Calculated properties

formula & space group & case & method & calculated min. direct gap [eV] & observed \\
\hline
W3MoS3Se5 & #156 & under biaxial strain of -1% in the (0001) plane & rVV10 & 0.883 & - \\
GaAl3As4 & #115 & - & HSE06 & 2.112 & Ga0.25Al0.75As (alloy, F-43m): smallest direct gap 2.42 eV (300 K, Schottky barrier photoresponse) \\
KLaTi2O6 & #12 & - & HSE06 & 5.153 & - \\
zincblende aluminum arsenide & - & P = 3 GPa & PBEsol & 2.196 & AlAs (zincblende, F-43m) at ambient pressure: smallest direct gap 3.03 eV (300 K, excitonic gap, high impurity content, photoluminescence) \\